Y2BaTe4 (space group Pnma) by hybrid DFT (HSE06) -> calculated band gap 1.42 eV
ZnTl2I4 (space group P2_1) by hybrid DFT (HSE06) -> calculated band gap 3.55 eV
Te2SeO7 (space group Pmn2_1) by an optimally tuned hybrid with spin-orbit coupling -> calculated band gap 5.27 eV
MoW2Se6 (space group P-62m) by hybrid DFT (HSE06) -> calculated band gap 1.81 eV
Al2BeTh2Ge (space group Imm2) by DFT (r2SCAN) -> calculated band gap 0.00 eV
Na3CrO3F3 (space group P1) by hybrid DFT (HSE06) -> calculated band gap 3.94 eV
ordered Na1.5Li1.5TeF (space group R-3m) by HSE06+D3 -> calculated band gap 3.92 eV
cinnabar-type HgSe (space group P3121) by hybrid DFT (HSE06) -> calculated band gap 1.42 eV; vs measured: HgSe (F-43m): band gap 0.0 eV (zero-gap material)